## O adatom on the Mo(110) surface with an initial I areal density of 5.3 nm⁻², slab cell with a surface area of 1.12 nm²
rev-vdW-DF2 results
closest O(ads)–Mo(surf) contact: 2.02 Å